Calculated properties

NbHf2VC4 (space group Cmmm) | r²SCAN | volume 11.3 Å³/atom
ordered Sr0.5Ca0.5Mg2GaSn (space group Amm2) | BEEF-vdW | volume 26.0 Å³/atom
MgPb4Se4S (space group Immm) | GGA-PBEsol | volume 26.4 Å³/atom
NaAlAsH (space group P63mc) | r²SCAN | volume 18.6 Å³/atom